DFT results

formula; symmetry; functional; result
AlZn5Rh6; Cmmm; DFT-r2SCAN; formation energy -0.6 eV/atom
Cd2Cl3F; C2/m; r2SCAN+SOC; r2SCAN gap with the coupling 4.10 eV
In4I4Br; C2/m; r2SCAN+rVV10; "unscreened plasma energy of free electrons 1.79 eV; least unscreened plasma energy over polarisations 1.29 eV; lowest plasmon 0.97 eV; width of clear window above plasmon 1.00 eV; sunlight absorbed by an opaque piece 74 %; daylight through a 10 nm film 64 %"
VNaH3BP2O10; C2/c; r2SCAN+U; net magnetic moment 0.0 μB/atom
Ti4SnS8; R-3m; DFT-r2SCAN; "states at the Fermi level per eV per atom of its element (Ti 3d) 1.21; states at the Fermi level per eV per atom of its element (Sn 5s) 0.051; states at the Fermi level per eV per atom of its element (Sn 5p) 0.10; states at the Fermi level per eV per atom of its element (S 3p) 0.10"
YCu2Zn2; I4/mmm; DFT-r2SCAN; "width of hyperbolic range 0.00 eV; mean interband ε2 from 800 to 2500 nm 34"
Zn4PtPd; C2/m; DFT-r2SCAN; "states at the Fermi level per eV per atom of its element (Pd 4d) 0.15; states at the Fermi level per eV per atom of its element (Pt 5d) 0.18; states at the Fermi level per eV per atom of its element (Zn 3d) 0.007"
Y3LuS4; C2/m; DFT-r2SCAN; "daylight through a 10 nm film 76 %; width of hyperbolic range 0.00 eV; mean interband ε2 from 800 to 2500 nm 5.2"